| crystal | space group | case | functional | remark | isotropic component of the ¹⁷⁷Hf hyperfine tensor [MHz] | ¹⁷⁷Hf dipolar HFC A_dip (A∥ = A_iso + 2A_dip) [MHz] |
|---|---|---|---|---|---|---|
| hafnium dioxide (HfO2) | Pca2_1 | lanthanum replacing hafnium paired with fluorine replacing oxygen, charge +1, spin 1/2, on the O site with 3 Hf at a mean 2.10 Å, about C1 symmetry, nucleus: Hf with 7 O at 2.03 to 2.26 Å, 4.01 Å from the atom with the most spin | PBEsol on HSE06 geometries | a lower, rearranged state exists; the electron may be partly the host's own; the isotropic part lacks core polarization | 7.71 | 5.22 |